Calculated properties

Within r2SCAN, Zr2FeIr3Si4 [P-4m2] is found to have a ρλ figure of merit along the worst transport axis of 47.6 ×10⁻¹⁶ Ω m².